Formula & System & Functional & Remark & Result \\
\hline
clean Ru(0001) & reaction [C2H3O2]* + HfCl4 → Cl* + [C2H3O2]HfCl3* at a full inhibitor layer of acetic acid (bound by AcOH → C2H3O2* + ½ H2; 7.6 per nm²), 1.57 nm² periodic slab model & rev-vdW-DF2//r2SCAN+rVV10 & not checked against measurements; a chelated product may be lower; a product has no bond to the surface, and might desorb & ΔE$_{rxn}$ (separated reactants → adsorbed products) -0.74 eV \\
loss of one H atom from adsorbed CH$_{3}$CH$_{2}$CHC to the Al/Sc-terminated Al$_{3}$Sc(111) surface, leaving CH$_{3}$CHCHC* and H* & - & optB88-vdW//rev-vdW-DF2 & not checked against measurements & surface reaction energy ΔE, each adsorbate in its own cell 0.20 eV \\
reaction Cu(CF3C(O)CC(CF3)O)(hfac)* → Cu(hfac)* + CF3C(O)CC(CF3)O* on Al-terminated θ-CuAl2(001) & hfac: hexafluoroacetylacetonate & r2SCAN+rVV10//rev-vdW-DF2 & this method puts whole depositions too far uphill & surface reaction energy ΔE, each adsorbate in its own cell -0.90 eV \\
surface reaction MoON(ads) → MoN(ads) + O(ads) on the Mo/N-terminated (001) plane of β-Mo$_{2}$N & - & RPBE//rev-vdW-DF2 & this method puts whole depositions too far uphill & surface reaction energy ΔE, each adsorbate in its own cell 0.94 eV \\